Computed values

Formula & Symmetry & Theory & Volume per atom [Å3/atom] \\
\hline
Nb3C & Pmmn & r2SCAN & 15.3 \\
In₂PoSe₂ & No. 109 & r2SCAN+rVV10 & 34.1 \\
magnesium selenate & No. 64 & r2SCAN & 11.7 \\
La6SbAs2P3 & C2/m & r2SCAN+rVV10 & 29.4 \\
Co2IrBr8 & P-1 & r2SCAN+U+rVV10 & 26.1 \\
Sc₅Rh₂ & No. 15 & r2SCAN & 21.1 \\
Ca₃MgZn₈ & No. 160 & r2SCAN & 18.8 \\
Mg₅Au₄Al & No. 123 & r2SCAN & 17.8 \\